Calculated properties

Q: What does B2GP-PLYP-D3(BJ)//ωB97X-D3(BJ) give for the gas-phase dissociation AlMePh → AlMe + Ph (remark: not checked against measurements)?
A: The bond dissociation energy at 0 K is 2.42 eV.

Q: What does LAK on r2SCAN geometries give for a Ga atom (bonded to 4 O; 2.92 Å from the defect) at interstitial H (charge -1; as H on metal; nearest metals Ga at 1.5 Å, Zn at 1.7 Å, Ga at 2.9 Å, Ga at 3.3 Å and Ga at 3.4 Å) in amorphous In-Ga-Zn oxide (In:Ga:Zn = 1:4:1) (remark: such values missed their lab check; a learned potential made the glass; usually not the lowest form at this charge)?
A: The C_Q (e²qQ/h) of ⁷¹Ga is -7.9 MHz.